Computed values

Within DFT (PBEsol), MgSrO₄ (space group P2₁/c) is found to have an average nearest-neighbor distance around Sr (CN = 6) of 2.522 Å.
Within DFT (PBE), ordered Mg₀.₅Cd₀.₂₅Zn₀.₂₅S(112̄0) surface (space group P3m1) (6.0 Å film) is found to have a VBM depth below vacuum of 6.17 eV.